At the r²SCAN + spin-orbit coupling level, NZP-type NaZr2As3O12 shows a spin splitting ΔE_VB of 0.00 meV, a spin-splitting coefficient α_VB of 0.00 eV Å, a conduction-band spin splitting of 0.00 meV and a spin-splitting strength α in the conduction band of 0.00 eV Å.

At the DFT (r2SCAN) level, Sc3MgY3Se8 [R-3m] shows a volume of 23 Å³ per atom.

At the DFT (r2SCAN) level, the 193Ir Mössbauer spectrum of IrZr6Se2 [P-62m] shows an Ir IS vs. Ir metal of 2.71 mm/s.

According to r²SCAN+rVV10, Sn2LiIBr4 [C2/m] has a mean Bader basin volume V_Bader of Li of 3.9 Å³, a mean Bader basin volume V_Bader of Sn of 23.5 Å³, a mean Bader basin volume V_Bader of I of 42.4 Å³ and a mean Bader basin volume V_Bader of Br of 35.1 Å³.

According to r²SCAN+rVV10, Sr2AgAuBi2 [P3m1] has a mean Bader basin volume V_Bader of Sr of 20.4 Å³, a mean Bader basin volume V_Bader of Ag of 26.9 Å³, a mean Bader basin volume V_Bader of Au of 31.2 Å³ and a mean Bader basin volume V_Bader of Bi of 38.3 Å³.

At the r²SCAN+U level, FeBF5 [C2/c] shows an iron electric field gradient (V_zz) of 11.3 ×10²¹ V/m², a Fe quadrupolar asymmetry parameter η_Q of 0.05, a boron electric field gradient (V_zz) of 0.052 ×10²¹ V/m², a B quadrupolar asymmetry parameter η_Q of 0.53, a magnitude of e²qQ/h at the B site of 0.051 MHz and a highest nuclear quadrupole resonance frequency of boron of 0.027 MHz.

At the r²SCAN+rVV10 level, YPbCsCl6 [P312] shows an electron density-of-states effective mass of 3.5 m_0, a N_C (300 K) of 1.6e+20 cm^-3, an energy difference between the first and second conduction bands of 0.05 eV, a hole effective mass m_p* of 9.0 m_0, a hole DOS effective mass of 8.7 m_0 and a valence-band effective DOS at 300 K of 6.4e+20 cm^-3.

According to DFT (r2SCAN), Sr2Pt6AlP [R-3m] has a formation enthalpy of -0.9 eV per atom.

According to DFT (r2SCAN), MgCuBaF7 [P2_1/c] has a 46 component of the elastic stiffness tensor in Voigt notation of -8.0 GPa.

At the r²SCAN+rVV10 level, Bi2IrY6 [P-62m] shows a DOS at the Fermi level (SOC included) of 0.54 per eV per atom.

At the r²SCAN+rVV10 level, Li2TeO3 [C2/c] shows a formation enthalpy of -1.8 eV per atom.

According to DFT (r2SCAN), IrGaO4 [P2_1/c] has a 46 component of the elastic stiffness tensor in Voigt notation of -39.4 GPa.

At the DFT (r2SCAN) level, Zr3Sr4O10 [I4/mmm] shows a hole effective mass in the ab plane of 2.9 m_0 and a hole effective mass along [001] of 1.8 m_0.

At the DFT (r2SCAN) level, HfCaTlF7 [Cmcm] shows a hafnium electric field gradient (V_zz) of -5.63 ×10²¹ V/m², a Hf quadrupolar asymmetry parameter η_Q of 0.03, a magnitude of e²qQ/h at the Hf site of 458 MHz and a highest nuclear quadrupole resonance frequency of hafnium of 98.2 MHz.

At the DFT (r2SCAN) level, NbHfCAs [P6_3mc] (remark: metallic, and in good metals electrons carry most of the heat) shows a bulk-to-shear modulus ratio of 1.49, a longitudinal wave velocity of 6.17 km s⁻¹, a sound velocity v_T (shear mode) of 3.67 km s⁻¹, an average sound speed v_avg of 4.07 km s⁻¹, a Debye temperature of 491 K and a minimum lattice thermal conductivity κ_min of 1.2 W/m-K.

According to r²SCAN+rVV10, C5H4N2O4Zn [P2_1/c] has a ΔE_hull of 146 meV atom⁻¹, a cohesive energy per atom of 5.06 eV per atom and a ρ of 2.34 g/cm³.

According to r²SCAN+rVV10, C36H34O4 [P-1] has an electron effective mass along an axis tilted 32 degrees from [111] of 0.64 m_0, an electron effective mass m_e* (15° off the b-axis) of 3.2 m_0 and an electron effective mass along an axis tilted 25 degrees from [10−1] of 4.5 m_0.

At the DFT (r2SCAN) level, Al8RhY2 [P4/mmm] shows a volume of 18 Å³ per atom.

According to DFT (r2SCAN), IrMo3B3 [Cmcm] has a mean net atomic charge of Mo from Bader analysis of 0.87 e, a mean net atomic charge of Ir from Bader analysis of -0.95 e and a mean net atomic charge of B from Bader analysis of -0.55 e.

According to r²SCAN+rVV10, Er2LaK3Se6 [C2/m] has a 3p orbital population per K atom (occupied states) of 6.0, a potassium 3p band centre (filled states only, valence band top at zero) of -13.05 eV, a 5d orbital population per La atom (occupied states) of 1.8, a 4f orbital population per La atom (occupied states) of 0.2, a lanthanum 4f band centre (filled states only, valence band top at zero) of -0.86 eV and a 5d orbital population per Er atom (occupied states) of 1.8.

At the r²SCAN+U level, MnMg30CaO32 [P4/mmm] shows an energy separation between the spin-up and spin-down valence band maxima of 1.91 eV and an energy separation between the spin-up and spin-down conduction band minima of 0.08 eV.

At the r²SCAN+rVV10 level, HgCeBr6 [P-31m] shows a VB1–VB2 splitting of 0.00 eV.

At the hybrid DFT (HSE06) level, Ru2Ba6ON6 [R-3] shows a computed E_gap of 0.7 eV.

At the DFT (r2SCAN) level, AlGa4Ir5 [P4/mmm] shows a bulk modulus B_0 of 244 GPa.

According to DFT (r2SCAN), NpSc5N6 [C2/m] has a closest Sc–N contact distance of 2.23 angstrom and a closest Np–N contact distance of 2.31 angstrom.

At the DFT (r2SCAN) level, TaNb2C2 [Immm] shows a density of states at the Fermi energy of 0.34 per eV per atom.

According to DFT (r2SCAN), Rh5V4Mg [P4/mmm] has a V 3d partial density of states at the Fermi level per eV per V atom of 1.16 and a Rh 4d partial density of states at the Fermi level per eV per Rh atom of 0.40.

At the DFT (r2SCAN) level, LiAgO [I4/mmm] shows a conduction-band effective mass of 0.70 m_0.

At the DFT (r2SCAN) level, Sn3NiCa2 [Cm] shows an ε_2^inter(0.5 eV) of 52, an ε_2^inter(0.75 eV) of 44, an ε_2^inter(1 eV) of 33, an ε_2^inter(1.25 eV) of 23, an ε_2^inter(1.5 eV) of 27 and an ε_2^inter(2 eV) of 20.

According to DFT (r2SCAN), Ga2NbTa3C2 [P3m1] has a formation enthalpy of -0.6 eV per atom.

According to DFT (r2SCAN), AgIr3Ca2Ge4 [P-4m2] has an ε_1 at 633 nm of -11 and an optical dielectric constant (imaginary part, 633 nm) of 9.9.

At the r²SCAN + spin-orbit coupling level, CrMgSr2N4 [Pmmn] shows a SOC-corrected r2SCAN band gap of 1.19 eV.